First-principles data

| Formula | Space group | System | Method | Remark | Change in relaxed ideal work of fracture per H atom (energy at the new surface minus that in the bulk, negative if embrittling) [eV] | Relative change in relaxed work of separation with respect to the pure crystal [%] |
|---|---|---|---|---|---|---|
| Al | Fm-3m | cleavage through a sheet of interstitial H in the (111) plane, 29.04 H per nm² or 2 per primitive cell of the plane, neutral cell, cut between atomic planes 2.30 Å apart | PBEsol on rescaled r2SCAN geometries | the guests by themselves already part the crystal | -0.45 | -105.1 |